Calculations on the thermal Ru ALD cycle Ru(EtCp)2/purge/NH3/purge/H2/purge on Ru(0001) (doses: 10 Pa for 2 s then 100 Pa for 10 s then 100 Pa for 10 s, with 5 s purges) with a mean-field microkinetic model on r2SCAN+rVV10//rev-vdW-DF2 (worse than guessing on published processes) (remark: this model missed its lab check; the model has no sink for the precursor's carbon, so any that stays limits growth; self-limited growth, with solid C favoured) yield a net Ru GPC at 400 °C of 0.70 atoms/nm².